Simulation summary

| Crystal | Space group | Method | Interband part of Im ε(ω) at a photon energy of 3 eV | Interband part of Im ε(ω) at a photon energy of 5 eV |
|---|---|---|---|---|
| Li2MgIn | Fm-3m | r2SCAN | 7.6 | 2.5 |